SnGe2O6 in C222 by SevenNet-l3i5 (machine-learned potential) (remark: without LO-TO splitting) → highest zone-center phonon 958 cm⁻¹
rock salt InN in Fm$\bar{3}$m by PW91 (remark: doubtful: the gap is so narrow that the bands may be crossed or inverted) → computed band gap 0.05 eV; vs measured: InN (phase not stated): band gap = 0.7 eV (typical value)